[r2SCAN meta-GGA] Ca9Sn3O2 (P-3m1), (01-12) surface: VBM depth below vacuum = 2.0 eV
[r2SCAN meta-GGA] (1 1 0) AgInSe3Zn surface (I-42d, #122): VBM depth below vacuum = 5.8 eV